Computed values

Y6NiSn2 [P-62m, hexagonal] by r2SCAN → number of 4d electrons per yttrium atom in filled states 2.0, centre of gravity of the occupied Y 4d states with respect to the Fermi energy -1.43 eV, number of 3d electrons per nickel atom in filled states 8.8, centre of gravity of the occupied Ni 3d states with respect to the Fermi energy -1.83 eV, number of 5s electrons per tin atom in filled states 1.4, centre of gravity of the occupied Sn 5s states with respect to the Fermi energy -7.41 eV
Ba7Sr5 [C2/m] by r2SCAN → number of 5p electrons per barium atom in filled states 6.0, centre of gravity of the occupied Ba 5p states with respect to the Fermi energy -14.64 eV
PdTe (palladium monotelluride) [Imm2, orthorhombic] by r2SCAN → number of 4d electrons per palladium atom in filled states 9.2, centre of gravity of the occupied Pd 4d states with respect to the Fermi energy -3.23 eV, number of 5s electrons per tellurium atom in filled states 1.8, centre of gravity of the occupied Te 5s states with respect to the Fermi energy -11.84 eV, number of 5p electrons per tellurium atom in filled states 4.1, centre of gravity of the occupied Te 5p states with respect to the Fermi energy -3.57 eV
LaAu2Ge3 [I4/mmm] by r2SCAN → number of 5d electrons per lanthanum atom in filled states 2.2, centre of gravity of the occupied La 5d states with respect to the Fermi energy -2.79 eV, number of 4f electrons per lanthanum atom in filled states 0.2, centre of gravity of the occupied La 4f states with respect to the Fermi energy -2.02 eV, number of 5d electrons per gold atom in filled states 9.5, centre of gravity of the occupied Au 5d states with respect to the Fermi energy -5.53 eV
Rb2AgLuCl6 [Fm-3m, cubic] by r²SCAN+rVV10 → number of 4p electrons per rubidium atom in filled states 6.0, occupied Rb 4p band centre relative to the VBM -9.87 eV, number of 4d electrons per silver atom in filled states 9.9, occupied Ag 4d band centre relative to the VBM -1.57 eV, number of 5d electrons per lutetium atom in filled states 1.8, number of 4f electrons per lutetium atom in filled states 14
Rb3Dy3NpS8 [R-3m, rhombohedral] by r²SCAN+rVV10 → number of 4p electrons per rubidium atom in filled states 6.0, occupied Rb 4p band centre relative to the VBM -10.42 eV, number of 5d electrons per dysprosium atom in filled states 1.8, number of 6d electrons per neptunium atom in filled states 2.3, number of 5f electrons per neptunium atom in filled states 3.9, occupied Np 5f band centre relative to the VBM -0.51 eV
C28H32N2O4S4 [P-1] by r²SCAN+rVV10 → number of 2p electrons per carbon atom in filled states 2.9, occupied C 2p band centre relative to the VBM -4.84 eV, number of 1s electrons per hydrogen atom in filled states 0.7, occupied H 1s band centre relative to the VBM -5.32 eV, number of 2p electrons per oxygen atom in filled states 4.8, occupied O 2p band centre relative to the VBM -3.69 eV
LaMg14Al [Amm2] by r2SCAN → number of 5d electrons per lanthanum atom in filled states 3.6, centre of gravity of the occupied La 5d states with respect to the Fermi energy -1.39 eV, number of 4f electrons per lanthanum atom in filled states 0.1, centre of gravity of the occupied La 4f states with respect to the Fermi energy -1.11 eV, number of 3p electrons per aluminum atom in filled states 3.2, centre of gravity of the occupied Al 3p states with respect to the Fermi energy -2.18 eV
Ba3Ta2MoO9 [P-3m1] by r²SCAN+U → number of 2p electrons per oxygen atom in filled states 5.0, centre of gravity of the occupied O 2p states with respect to the Fermi energy -6.05 eV
Ca2Cu7Al [P-4m2, tetragonal] by r2SCAN → number of 3d electrons per copper atom in filled states 9.8, centre of gravity of the occupied Cu 3d states with respect to the Fermi energy -3.08 eV, number of 3p electrons per aluminum atom in filled states 2.8, centre of gravity of the occupied Al 3p states with respect to the Fermi energy -3.01 eV
CaLa2HfO6 [R3, rhombohedral] by r2SCAN → number of 5d electrons per lanthanum atom in filled states 1.2, occupied La 5d band centre relative to the VBM -1.97 eV, number of 4f electrons per lanthanum atom in filled states 0.2, occupied La 4f band centre relative to the VBM -1.08 eV, number of 5d electrons per hafnium atom in filled states 1.7, occupied Hf 5d band centre relative to the VBM -2.39 eV
Nb3WS8 [R3m] by r²SCAN+rVV10 → number of 4d electrons per niobium atom in filled states 4.0, number of 5d electrons per tungsten atom in filled states 4.8, number of 3p electrons per sulfur atom in filled states 4.4, centre of gravity of the occupied S 3p states with respect to the Fermi energy -3.38 eV
CrIrO4 [P2/c, monoclinic] by r²SCAN+U → number of 3d electrons per chromium atom in filled states 4.0, centre of gravity of the occupied Cr 3d states with respect to the Fermi energy -3.09 eV, number of 5d electrons per iridium atom in filled states 6.5, centre of gravity of the occupied Ir 5d states with respect to the Fermi energy -4.01 eV, number of 2p electrons per oxygen atom in filled states 4.9, centre of gravity of the occupied O 2p states with respect to the Fermi energy -4.63 eV
Ca2MgCu4Ge3 [P-4m2, tetragonal] by r2SCAN → number of 3d electrons per copper atom in filled states 9.7, centre of gravity of the occupied Cu 3d states with respect to the Fermi energy -3.36 eV, number of 4s electrons per germanium atom in filled states 1.6, centre of gravity of the occupied Ge 4s states with respect to the Fermi energy -8.69 eV, number of 4p electrons per germanium atom in filled states 3.8, centre of gravity of the occupied Ge 4p states with respect to the Fermi energy -2.82 eV
Rb3ThPu2Se6 [C2/m, monoclinic] by r²SCAN+rVV10 → number of 5f electrons per plutonium atom in filled states 5.6, centre of gravity of the occupied Pu 5f states with respect to the Fermi energy -0.89 eV, number of 4p electrons per selenium atom in filled states 4.7, centre of gravity of the occupied Se 4p states with respect to the Fermi energy -3.64 eV
C13H18N2O4 [P-1, triclinic] by r²SCAN+rVV10 → number of 2p electrons per carbon atom in filled states 2.8, occupied C 2p band centre relative to the VBM -4.77 eV, number of 1s electrons per hydrogen atom in filled states 0.6, occupied H 1s band centre relative to the VBM -6.08 eV, number of 2p electrons per oxygen atom in filled states 4.9, occupied O 2p band centre relative to the VBM -3.52 eV